Calculated properties

A (11-20) slab of rhombohedral Li2AuAlAs2 [R3m, rhombohedral] (4.3-Å-thick slab) was studied in RPBE, where its ionisation energy equals 4.41 eV.
A neutral Si vacancy in CoNiSi4 [P4/mmm] (24-atom cell, from the pure elements) was studied in optB86b-vdW (remark: doubtful: it includes the strain energy of another functional's geometry), where its formation enthalpy equals 2.03 eV.